1. SiO2(101) (α-cristobalite, 4.9 single silanols/nm²), band of the O-H stretch of weakly hydrogen-bonded OH bonded to Si (the lower in wavenumber of 2 such; one mode per cell) at the reacting site before the step O-SiMe3* + SiCl4 → O-SiCl3* + SiMe3Cl (earlier: SiMe3(NMe2) binds at O-H and loses NMe2 as HNMe2), 1.6 nm² surface cell: PBEsol (remark: not checked against measurements) IR intensity per cell with the field normal to the surface 11 km/mol